Calculations on polar orthorhombic (Pca21) HfO2 with Ba on 3.12% of the cation sites and Mo on 3.12% of the cation sites (stress-free, one quasi-random Hf30BaMoO64 cell, single domain, axis 1 the long one and 3 along the polarization as counted from fluorite) with LDA (remark: not checked against measurements; uncertain, as one strain is very soft) yield a piezoelectric strain constant d31 of -3.5 pm/V, a piezoelectric strain constant d32 of -1.2 pm/V, a piezoelectric strain constant d15 of -1.9 pm/V and a piezoelectric strain constant d24 of 9.2 pm/V.
Calculations on polar orthorhombic Hf0.5Zr0.5O2 (space group 29) with cation-site Ho at 12.5% and compensating O vacancies on 3.12% of the O sublattice (at zero stress, single quasirandom Hf14Zr14Ho4O62 supercell without domain walls, tensor axes: 1 long axis, 3 along P (P = 0 in fluorite)) with PBEsol (remark: not checked against measurements) yield a piezoelectric strain constant d31 of 3.1 pm/V, a piezoelectric strain constant d32 of -3.5 pm/V, a piezoelectric strain constant d15 of 4.5 pm/V and a piezoelectric strain constant d24 of 11.5 pm/V.
With PBEsol, we obtain for polar orthorhombic Hf0.25Zr0.75O2 (space group 29) with cation-site Sc at 12.5% and compensating O vacancies on 3.12% of the O sublattice (at zero stress, single quasirandom Zr21Hf7Sc4O62 supercell without domain walls, tensor axes: 1 long axis, 3 along P (P = 0 in fluorite)) (remark: not checked against measurements) a piezoelectric strain constant d31 of 8.2 pm/V, a piezoelectric strain constant d32 of -6.7 pm/V, a piezoelectric strain constant d15 of 2.0 pm/V and a piezoelectric strain constant d24 of 15.5 pm/V.